Calculated properties

Q: What does RPBE//rev-vdW-DF2 give for the decomposition of surface-bound CH3N to surface-bound CH3 and nitrogen adatom on Ru(0001) (remark: not checked against measurements)?
A: The ΔrE for separately adsorbed species is -0.06 eV.

Q: What does optB88-vdW//rev-vdW-DF2 give for Al(N(CH3)2)Cl2* → AlCl2* + N(CH3)2* over the Al/Co-terminated CoAl (110) surface (remark: this method puts whole depositions too far uphill)?
A: The ΔrE for separately adsorbed species is 0.35 eV.

Q: What does r2SCAN+rVV10//rev-vdW-DF2 give for the surface step Mo(CH2CHCH2)* + H* → Mo* + CH3CHCH2* on the Mo(321) surface (remark: this method puts whole depositions too far uphill)?
A: The ΔrE for separately adsorbed species is 0.92 eV.

Q: What does r2SCAN+rVV10//rev-vdW-DF2 give for the reaction AlHCl2* → AlCl2* + H* on Ir(111) (remark: this method puts whole depositions too far uphill; a bond is so stretched that an adsorbate may be little more than its pieces)?
A: The ΔrE for separately adsorbed species is 0.13 eV.

Task: estimate the rev-vdW-DF2//r2SCAN+rVV10 result for the reaction SiH3* → SiH2* + H* (further dissociation; following SiH4 → SiH3* + H*; the grafted Si is bonded to three W of the surface) on bare W(110) facet (surface supercell of 1.13 nm²) (remark: not checked against measurements).
Answer: E_rxn -0.37 eV

Task: estimate the optB88-vdW//r2SCAN+rVV10 result for the reaction Mo(PhEt)(PhEt·H)* + H2 → Mo(PhEt·H)(H2)* + PhEt (with the co-reactant's H-H bond parted) on amorphous SiO2 with 4.1 OH per nm², carrying the product of O-H* + Mo(PhEt)2 → O-Mo(PhEt)(PhEt·H)* (supercell area of 1.45 nm²) (remark: not checked against measurements; one patch of a glass that a learned potential made; the precursor's own reaction is doubtful; the slab has a lower form).
Answer: overall energy change from isolated reactants to isolated products (with annealing of the surface) 1.58 eV

Q: What does r2SCAN+rVV10 give for the reaction O-H* + SiMe2(NMe2)2 → O-SiMe2(NMe2)* + HNMe2 (SiMe2(NMe2)2 = bis(dimethylamino)dimethylsilane) on non-crystalline Al2O3 with 7.2 surface OH groups per square nanometer (supercell area of 1.11 nm²) (remark: not checked against measurements; one patch of a glass that a learned potential made; the gaseous product is hardly bound there; the slab has a lower form)?
A: The adsorbed-product state energy with respect to the isolated reactants is -0.81 eV.

Task: estimate the rev-vdW-DF2//r2SCAN+rVV10 result for the etch step HBr(g) → Br (on 2 Ru) + H (on 2 Ru) (HBr breaking its H-Br bond) on bare RuAl(110) (1.00 nm² cell) (remark: not checked against measurements; a state may be no true minimum; its electronic state is in doubt; r2SCAN+rVV10's magnetism here may be an artefact).
Answer: reaction energy with the separated reactants as the zero of energy -2.42 eV

Q: What does r2SCAN+rVV10 give for the reaction SiH2Cl* + H* → SiH2* + HCl(g) (elimination from an adsorbed fragment; the group's Cl leaves with the other site's H) at two neighbouring atoms of a step's edge (Si-SiH2Cl and Si-H) on stepped silicon (001)-(2×1) surface, nonrebonded SB edge structure, all other surface sites capped by H (surface supercell of 4.73 nm²) (remark: not checked against measurements)?
A: The best-site reaction energy, products separated is 2.01 eV.

Task: estimate the optB88-vdW//rev-vdW-DF2 result for dissociation of adsorbed HCO into CH* and O* on Si-terminated CoSi2(111) (remark: not checked against measurements).
Answer: ΔrE for separately adsorbed species 0.31 eV

Task: estimate the r2SCAN+rVV10 result for the reaction EtSH → SEt* + H* (by S-H scission, with the H going to the surface's N; EtSH = ethanethiol) on bare (100) face of TiN (supercell area of 1.16 nm²) (remark: not checked against measurements).
Answer: adsorbed-product state energy with respect to the isolated reactants -0.89 eV

Q: What does RPBE//r2SCAN+rVV10 give for the reaction H* + H* → H2(g) (recombinative desorption) at the two atoms of one dimer (Ge-H and Ge-H) on H-covered Si(001)-2×1, with its top three layers of Ge (surface supercell of 2.36 nm²) (remark: not checked against measurements; other bonds change too; the surface rearranged as it relaxed)?
A: The energy change of reaction, final state = separated products is 0.82 eV, the reaction energy to the adsorbed products, before desorption is 0.85 eV and the energy required to desorb the gaseous product is -0.02 eV.

Task: estimate the r2SCAN+rVV10//rev-vdW-DF2 result for the reaction Al(C2H5)(Cp)* → Al(Cp)* + C2H5* on Al-terminated θ-CuAl2(001) (remark: this method puts whole depositions too far uphill; a bond is so stretched that an adsorbate may be little more than its pieces).
Answer: ΔrE for separately adsorbed species 0.01 eV